With HSE06 on r²SCAN geometries, we obtain for an O atom (bonded to 2 In, 1 Ga and 1 Zn; 2.50 Å from the defect) at an O vacancy holding two H (charge +2; as one H on metal and a hydroxyl; the missing O was bonded to 2 In, 1 Ga and 1 Zn; nearest metals Ga at 2.0 Å, In at 2.2 Å, Zn at 2.5 Å, In at 2.5 Å and Zn at 3.2 Å) in amorphous InGaZnO4 (remark: such values missed their lab check; a learned potential made the glass) a ¹⁷O quadrupolar coupling constant C_Q of -2.43 MHz.

Calculations on the gas-phase reaction Pt(acac)2 → Pt(acac) + acac (acac: acetylacetonate) with rev-vdW-DF2//PBE0-D3(BJ) (remark: not checked against measurements) yield an enthalpy of reaction at 298 K of 466.8 kJ mol⁻¹.